compound, case, functional, remark, "EB(Ru 3d5/2) (EF = 0, calibrated to one experimental line) [eV]", ΔBE(Ru 3d5/2) vs. the substrate peak [eV]
Ru(0001) with 1 ML of H in fcc sites, "surface Ru atom (bonded to 4 H and 9 Ru; 0.1 Å above the adsorbate-free surface's top heavy atom) beside intact adsorbed NH, coverage 0.99 per nm²", PBEsol ΔSCF on r2SCAN+rVV10 geometries, "at best metastable, as a reacted form is lower; a bond of the surface opens", 279.87, -0.12